First-principles data

GaSb, interstitial H, net charge -1 e by r²SCAN -> d(H–Sb) for the 4th–6th nearest Sb atoms 3.15 Å, k_stretch(H–Sb) for the 4th–6th nearest Sb 0.8 eV/Å²